Co4 Hf1 Ru1 [F-43m] was studied in r2SCAN, where its R(450 nm) equals 56 %, its R(550 nm) equals 54 %, its R(633 nm) equals 61 % and its R(650 nm) equals 62 %.
Hf2Mn3Ge [R-3m] was studied in r2SCAN, where its R(450 nm) equals 49 %, its R(550 nm) equals 52 %, its R(633 nm) equals 56 % and its R(650 nm) equals 57 %.
Ga3 La1 Pd2 [P6/mmm] was studied in r2SCAN, where its R(450 nm) equals 46 %, its R(550 nm) equals 52 %, its R(633 nm) equals 63 % and its R(650 nm) equals 64 %.
Within r2SCAN, Sc3Zr2NbN6 [C2/m] is found to have a R(450 nm) of 17 %, a R(550 nm) of 63 %, a R(633 nm) of 76 % and a R(650 nm) of 77 %.
Within r2SCAN, Cr3 Ir1 V4 [P4/mmm] is found to have a R(450 nm) of 61 %, a R(550 nm) of 58 %, a R(633 nm) of 56 % and a R(650 nm) of 56 %.
Pd8SiBi2 [C2/m] was studied in r2SCAN, where its R(450 nm) equals 48 %, its R(550 nm) equals 55 %, its R(633 nm) equals 58 % and its R(650 nm) equals 58 %.
Within r2SCAN, Y4AlGe3 [Pmm2] is found to have a R(450 nm) of 44 %, a R(550 nm) of 43 %, a R(633 nm) of 40 % and a R(650 nm) of 39 %.
Within r2SCAN, Nb2Ni2In [P42/mnm] is found to have a R(450 nm) of 55 %, a R(550 nm) of 57 %, a R(633 nm) of 59 % and a R(650 nm) of 59 %.
Within r2SCAN, MgAgZn2 [Pmmn] is found to have a R(450 nm) of 78 %, a R(550 nm) of 75 %, a R(633 nm) of 68 % and a R(650 nm) of 67 %.
Within r2SCAN, P2 Rh4 Sr1 [P4_2/mnm] is found to have a R(450 nm) of 59 %, a R(550 nm) of 63 %, a R(633 nm) of 64 % and a R(650 nm) of 64 %.
Within r2SCAN, Ba2 P1 Pd8 [Amm2] is found to have a R(450 nm) of 51 %, a R(550 nm) of 53 %, a R(633 nm) of 52 % and a R(650 nm) of 53 %.
Within r2SCAN+rVV10, Pd4 Sn1 Te5 [C2/m] is found to have a R(450 nm) of 56 %, a R(550 nm) of 60 %, a R(633 nm) of 60 % and a R(650 nm) of 60 %.
Within r2SCAN, Nb1 P1 V1 [P-62m] is found to have a R(450 nm) of 59 %, a R(550 nm) of 64 %, a R(633 nm) of 62 % and a R(650 nm) of 63 %.
Within r2SCAN, C3 N3 Sn2 Ti8 [P-3m1] is found to have a R(450 nm) of 49 %, a R(550 nm) of 53 %, a R(633 nm) of 62 % and a R(650 nm) of 60 %.
Within r2SCAN, LiHfAu [P4/nmm] is found to have a R(450 nm) of 60 %, a R(550 nm) of 51 %, a R(633 nm) of 52 % and a R(650 nm) of 52 %.
Within r2SCAN, Hf2 Ni1 Pd1 [C2/m] is found to have a R(450 nm) of 47 %, a R(550 nm) of 50 %, a R(633 nm) of 54 % and a R(650 nm) of 54 %.
Within r2SCAN, Sc3ZrN3 [I-43m] is found to have a R(450 nm) of 29 %, a R(550 nm) of 33 %, a R(633 nm) of 41 % and a R(650 nm) of 41 %.
Within r2SCAN, Hf2NbB6 [P6/mmm] is found to have a R(450 nm) of 47 %, a R(550 nm) of 47 %, a R(633 nm) of 46 % and a R(650 nm) of 47 %.
Mo1 Nb1 Zr1 [Imma] was studied in r2SCAN, where its R(450 nm) equals 61 %, its R(550 nm) equals 65 %, its R(633 nm) equals 64 % and its R(650 nm) equals 64 %.
Ga3 Ni4 Ti2 [C2/m] was studied in r2SCAN, where its R(450 nm) equals 53 %, its R(550 nm) equals 50 %, its R(633 nm) equals 49 % and its R(650 nm) equals 48 %.
Within r2SCAN, Pd1 Rh4 Ru2 [R-3m] is found to have a R(450 nm) of 76 %, a R(550 nm) of 80 %, a R(633 nm) of 81 % and a R(650 nm) of 81 %.
Within r2SCAN, Li2AgAl [F-43m] is found to have a R(450 nm) of 67 %, a R(550 nm) of 90 %, a R(633 nm) of 92 % and a R(650 nm) of 93 %.
Fe6 Ge2 N1 [P4/mmm] was studied in r2SCAN, where its R(450 nm) equals 54 %, its R(550 nm) equals 54 %, its R(633 nm) equals 58 % and its R(650 nm) equals 58 %.
Ce2 Cu1 Tc3 [C2/m] was studied in r2SCAN, where its R(450 nm) equals 64 %, its R(550 nm) equals 63 %, its R(633 nm) equals 65 % and its R(650 nm) equals 65 %.